Calculations on NiPt [P2/m] with r2SCAN yield a nickel 3d density of states at the Fermi energy per eV per nickel atom of 0.71 and a platinum 5d density of states at the Fermi energy per eV per platinum atom of 0.47. Calculations on MnVI$_6$ [C2/m] with r2SCAN+U+rVV10 yield a manganese 3d density of states at the Fermi energy per eV per manganese atom of 0.31, a vanadium 3d density of states at the Fermi energy per eV per vanadium atom of 0.38 and an iodine 5p density of states at the Fermi energy per eV per iodine atom of 0.85.